DFT results

| formula | space group | theory | result |
|---|---|---|---|
| K2NaLuF6 | I4/m, No. 87 | HSE06 | calculated minimum vertical band gap 8.596 eV |
| Al4GaAs5 | Imm2, No. 44 | HISS+SOC | calculated minimum vertical band gap 2.388 eV; hole effective mass mh* harmonically averaged over directions 0.240 mₑ |